{"compound": "Ir4 P4 Y3", "space_group": "Immm", "method": "r²SCAN", "incompressibility [GPa]": 175}
{"compound": "monoclinic Sr2ZnWO6", "method": "r²SCAN", "incompressibility [GPa]": 151}
{"compound": "C1 Sc1 Sn2 Y3", "space_group": "Immm", "method": "r²SCAN", "incompressibility [GPa]": 76}
{"compound": "Ga1 Hf1 Pt1", "space_group": "P-62m", "method": "r²SCAN", "incompressibility [GPa]": 178}
{"compound": "Ba2LaRh9", "space_group": "R-3m", "method": "r²SCAN", "incompressibility [GPa]": 124}
{"compound": "Ba2Ca2BiAsO", "space_group": "I4mm", "method": "r2SCAN+rVV10", "incompressibility [GPa]": 46}
{"compound": "Ni21Sn2B6", "space_group": "Fm-3m", "method": "r²SCAN", "incompressibility [GPa]": 236}
{"compound": "Fe7 O18 Ti5", "space_group": "P1", "method": "r2SCAN+U", "incompressibility [GPa]": 189}